Formula  System  Theory  Remark  Wave number (harmonic) [cm⁻¹]
α-cristobalite SiO2(101) with 4.9 single silanols per nm²  band of the antisymmetric Hf-Cl stretch of Cl bonded to Hf (one mode per cell) at the reacting site after the step Hf-O-H* + HfCl4 → Hf-O-HfCl3* + HCl (earlier: HfCl4 binds at O-H and loses Cl as HCl, then H2O replaces the grafted group's Cl with OH, releasing HCl (three times)), 1.6 nm² cell  rev-vdW-DF2  such values missed their lab check in r2SCAN+rVV10; the product may have lower forms; less sure, as it couples to atoms that were held  302